compound & case & method & remark & r$_{min}$ from O to the host [angstrom] & N$_{c}$ of O \\
\hline
added oxygen atom in amorphous Ti$_{38}$B$_{25}$N$_{37}$ & averaged over cells, highest saddle of the easiest percolating path & DFT (r2SCAN) & a learned potential made the glass & 1.57 & 3.7 \\